Simulation summary

| compound | case | method | remark | result |
|---|---|---|---|---|
| hexagonal Ti3SiC2 (0001)/orthorhombic HfGe2 (010) | - | r²SCAN+rVV10 | - | work of separation 4.55 J/m²; shortest distance across 2.62 Å; contact potential -0.54 eV |
| NbRh–diamond (110) interface | - | r²SCAN with HSE06 band edges | this method failed its lab check | electron barrier 4.19 eV; hole barrier 1.11 eV |
| Ni (111)/BeAl2O4 (100) interface | - | r²SCAN+rVV10 | - | spacing 1.88 Å |
| cubic Cu (100) on a tetragonal Sr2ZnN2 (001) substrate | - | r²SCAN+rVV10 with HSE06 band edges | this method failed a lab check: a barrier's change between two metals on one substrate | electron barrier 0.55 eV; hole barrier 1.07 eV |
| orthorhombic La2TiO5 (001)/orthorhombic InS (100) heterojunction | - | r²SCAN+rVV10 with HSE06 band edges | - | valence offset (film less substrate) -0.64 eV; conduction offset (film less substrate) 2.57 eV |
| crystalline Hf3Ta on an a-HfO2 substrate, with 4.5 O/nm² at the interface | - | r2SCAN meta-GGA | a learned potential made the glass; this method failed its lab check | effective work function 3.589 eV |
| P-4m2 InGaP2(112) [zincblende (110)] on I-42d MgGeAs2(110) | - | r²SCAN+rVV10 with HSE06 band edges | not checked against measurements | valence offset (film less substrate) -0.04 eV; conduction offset (film less substrate) 0.23 eV |
| cubic AlAs (110)/tetragonal ZnSnP2 (110) heterojunction, lattice match 4 | - | r²SCAN+rVV10 | this method missed its lab check | valence offset (film less substrate) -0.24 eV; conduction offset (film less substrate) 0.14 eV |
| MgLa–Si (100) interface | - | r2SCAN meta-GGA | - | interface energy -0.35 J/m² |
| phosphorene monolayer contacted by Tl (0001) | - | r²SCAN+rVV10 | - | unrelaxed work of separation 0.539 J/m²; spacing 3.113 Å; work function of the contact 3.629 eV; change of vacuum level on adding the sheet 0.714 eV |
| PtSn–ZnO (000-1) interface | - | r²SCAN with HSE06 band edges | this method failed its lab check | electron barrier 0.55 eV; hole barrier 1.95 eV |
| amorphous SiO2/largely crystalline HfO2 stack with an Ge–Mg oxide layer, 75% Ge and 25% Mg | - | r²SCAN with HSE06's opening | a learned potential made the glass | calculated slab gap 4.665 eV |
| tetragonal ZnSiAs2 (110)/cubic GaAs (110) heterojunction | - | r²SCAN+rVV10 with HSE06 band edges | not checked against measurements | valence offset (film less substrate) -0.16 eV; conduction offset (film less substrate) 0.22 eV |
| YAg on Si(001) | - | r²SCAN with HSE06 band edges | this method failed its lab check | electron barrier 0.08 eV; hole barrier 1.04 eV |
| cubic K2SnCl6 (110)/rhombohedral B (11-20) heterojunction | - | r²SCAN+rVV10 with HSE06 band edges | - | valence offset (film less substrate) -3.87 eV; conduction offset (film less substrate) -2.22 eV |
| Cu with Tl in solid solution | - | r2SCAN meta-GGA | - | slope of the stacking-fault energy -4.928 mJ/m² per at.%; stacking-fault energy of the pure metal 51.074 mJ/m²; volume added per dissolved atom 12.221 Å³ |
| NiSb2–SiGe (110) interface | - | r²SCAN with HSE06 band edges | this method failed its lab check | electron barrier 1.00 eV; hole barrier 0.03 eV |
| cubic RbCaF3 (100)/trigonal PtS2 (0001) heterojunction | - | r²SCAN+rVV10 with HSE06 band edges | - | valence offset (film less substrate) -2.30 eV; conduction offset (film less substrate) 5.21 eV |
| cubic PaAs (100)/trigonal SrMg2Sb2 (0001) | - | r²SCAN+rVV10 | - | shortest distance across 2.61 Å; interface dipole 0.08 eV |
| Cr (110)/zinc blende-type BN (110) interface | - | r²SCAN+rVV10 | this method failed its lab check | work of separation 2.85 J/m²; work of adhesion (at most twice the metal's surface energy) 2.85 J/m²; contact angle 95 degrees |
| Im-3m Li(111) on R-3m YOF(0001) | - | r²SCAN+rVV10 with HSE06 band edges | this method failed a lab check: a barrier's change between two metals on one substrate | electron barrier 0.88 eV; hole barrier 5.78 eV |
| In0.9375Ga0.0625As0.25P0.75/In0.875Al0.125As0.6875P0.3125 interface, coherently strained to (001)-oriented InP | - | HSE06+SOC | - | electron barrier from the first layer into the second -0.035 eV; hole barrier from the first layer into the second -0.183 eV; calculated first layer's gap 1.113 eV; calculated second layer's gap 0.894 eV |
| P-3m1 PtSe2(0001) on R-3c LaAlO3(0001) | - | r²SCAN+rVV10 | this method failed a lab check: work of separation | work of separation 0.34 J/m² |
| Ir–InGaAs2 (110) interface | - | r²SCAN with HSE06 band edges | this method failed a lab check: a barrier's change between two contacts on one III–V crystal; this method failed a lab check: a barrier's change between two nitrides or other such compounds on Si or Ge | electron barrier -0.20 eV; hole barrier 0.72 eV |
| Ir(111) on B-ended MoB2(0001) (rhombohedral MoB2 structure) | - | r²SCAN+rVV10 | - | work of separation 4.09 J/m²; work of adhesion (at most twice the metal's surface energy) 4.09 J/m²; contact angle 66 degrees; spacing 1.84 Å |
| monoclinic In2Si2O7 (010)/cubic PbS (111) heterojunction | - | r²SCAN+rVV10 with HSE06 band edges | - | valence offset (film less substrate) -3.25 eV |
| Fm-3m CoSi2(110) on I41/a SrMoO4(001) | - | r²SCAN+rVV10 | this method failed a lab check: work of separation | work of separation 0.63 J/m² |
| Bi–H-terminated diamond (111) interface | - | r²SCAN with HSE06 band edges | this method failed its lab check | electron barrier 4.79 eV; hole barrier 0.51 eV |
| Pnma SrIn2O4(001) on Pnma CaSc2O4(001) | - | r²SCAN+rVV10 | - | work of separation 2.92 J/m²; shortest distance across 2.11 Å; interface dipole 0.10 eV |
| R-3 ZnTiO3(0001) on R3m ZrCl2(0001) | - | r²SCAN+rVV10 with HSE06 band edges | - | valence offset (film less substrate) -2.77 eV; conduction offset (film less substrate) 0.63 eV |
| Sc-on-Al or Sc-on-Ga substitutional defect at the interface of AlN on (0001) GaN | 2.85 × 10¹⁴ atoms per square centimeter | HSE06 hybrid DFT | - | energy relative to the main interface site (in place of Ga, in the interior of GaN) 0.09 eV; energy relative to the main interface site (in place of Ga, in the third atomic layer of GaN) 0.09 eV; energy relative to the main interface site (in place of Al, in the second atomic layer of AlN) 0.00 eV; energy relative to the main interface site (in place of Al, in the interior of AlN) -0.04 eV |
| Pm-3m PrCd(110) on P213 CoSi(110) | - | r²SCAN+rVV10 | - | work of separation 2.64 J/m²; shortest distance across 2.63 Å; contact potential -1.56 eV |